Simulation summary

PBEsol predicts that ordered Sr₂AsCl₀.₅Br₀.₅ (P-1) has a hole mass (harmonic mean over directions) of 0.275 m_e.
SCC-DFTB+LJ (tight binding) predicts that C₄₀H₂₄S₂ (P-1) (remark: doubtful) has a hole mass (harmonic mean over directions) of 6.831 m_e.
r2SCAN+rVV10 gives Bi₂Se₃ (P31c) ((10-10) in-plane biaxial strain of +2%, no out-of-plane cell relaxation) a hole mass (harmonic mean over directions) of 1.188 m_e. In experiments on unstrained Bi2Se3 (R-3m), the hole mass is 0.125 m_e.
r2SCAN+rVV10 gives C₂₂H₁₂S₄ (P-1) (under an applied pressure of 2 GPa) (remark: doubtful) a hole mass (harmonic mean over directions) of 3.342 m_e.
BLYP+D3(BJ) predicts that B₃RbS₅ (P1) (in the unit cell of KB₃S₅) (remark: doubtful) has a hole mass (harmonic mean over directions) of 2.537 m_e.
vdW-DF-C09 gives HgMgTe₃Zn (Imm2) (shear strain of +1.8% between the [010] and [001] directions) a hole mass (harmonic mean over directions) of 0.194 m_e.
PBEsol gives Be₂Cd₃STe₄ (Cm) (shear strain of +4.5% between the [010] and [100] directions) a hole mass (harmonic mean over directions) of 0.268 m_e, an energy relative to the unstrained cell of 2.741 meV/atom and a shear stress of 0.729 GPa.
r2SCAN gives AuBr₄Cl₂Cs₂Cu (I4/mmm) a hole mass (harmonic mean over directions) of 0.293 m_e.